Compound & Space group & Case & Theory & Distance from F to its nearest atom (in the bulk, charge +1) [Å] & Löwdin charge of F (in the bulk, charge +1) [e] \\
\hline
SiC & P6$_3$mc & substitutional F on the C site at the C-core 90° Shockley partial in the basal plane, 4H polytype, Burgers vector 1/3⟨1-100⟩, line along ⟨11-20⟩, glide plane (0001), core structure: glide set, with the double-period reconstruction, one defect per 12.3 Å of line & r2SCAN & 1.79 & -0.42 \\